Calculated properties

HSE06 hybrid DFT predicts that a (101)-oriented surface of F8 Fe2 Mn1 in I-42m (thickness t = 4.3 Å) (remark: not the ground state) has a conduction band minimum below the vacuum level of 5.9 eV.
HSE12s predicts that a (100)-oriented surface of K1 La1 Na1 Nb1 O5 in P4/nmm (thickness t = 8.6 Å) has an ionisation energy of 5.3 eV.
DFT (PBEsol) gives a (010)-oriented surface of As6 Ca3 Hf2 Y1 in C2/m (thickness t = 17.8 Å) a density of electronic states g(E) within roughly 0.2 eV on either side of the Fermi level of 0.356 states/eV per atom.
SevenNet-0 (machine-learned potential) predicts that Ba3AuAg3 in C2/m (remark: without LO-TO splitting) has a maximum zone-center phonon frequency (no LO-TO splitting) of 129 cm^-1.
PET-OMat-S (machine-learned potential) gives Ga1 N1 Ti3 in P4/mbm a formation energy from the elements of -1.0 eV atom⁻¹.
DFT-LDA predicts that Ca1 Mg8 Rh4 in I4/mmm (remark: doubtful: the average over energy may be far from the value at the Fermi level itself, and can even change the other way) has a density of electronic states g(E) within roughly 0.4 eV on either side of the Fermi level of 0.498 states/eV per atom.
HSE06 hybrid DFT gives Pb_Ag in Ag1 B1 Pt2 in P21/m (on 1 of 8 sublattice sites) a substitution energy of 0.4 eV.
HSE06 hybrid DFT gives Ba1 Ga1 Zn1 in Pnma a calculated band gap of 0.0 eV.
DFT (PBEsol) predicts that Ga6P2As3Sb in Pmm2 has a calculated widest band gap in the vicinity of the Fermi level of 0.250 eV and a calculated highest occupied to lowest unoccupied eigenvalue gap of 0.250 eV.
r2SCAN+SOC predicts that Ge2 Nb5 Sb1 in I4/mcm has a density of electronic states g(E) within roughly 0.4 eV on either side of the Fermi level of 0.534 states/eV per atom.
HSE06 hybrid DFT predicts that a (10-10)-oriented surface of Co1 Nb1 P1 in P-62m (thickness t = 20.8 Å) (remark: doubtful: it includes the strain energy of another functional's geometry) has a surface energy σ of 2.9 J m⁻².
r2SCAN meta-GGA predicts that Cd2 Te3 Zn1 in Cmc21 has an electron effective mass m* of 0.10 m₀.
PET-OMat-S (machine-learned potential) predicts that a (100)-oriented surface of Co1 La4 Te2 in I4/mmm (thickness t = 7.3 Å) has a surface energy σ of 0.4 J m⁻².
HSE06 hybrid DFT gives a sheet of Mo2STe3 in Pmn21 (1 layer) (remark: doubtful) an ionisation energy of 5.1 eV.
HSE12s predicts that In1 Mg1 Pt2 in P4/mmm has a density of electronic states g(E) within roughly 0.4 eV on either side of the Fermi level of 0.237 states/eV per atom.
TM gives neutral Zn_Ni (site 1 of 2) in Ni6 Ta1 Zn1 in P-6m2 (24 atoms per supercell, pure elements as reference) (remark: doubtful: it includes the strain energy of another functional's geometry) a formation energy of 0.1 eV.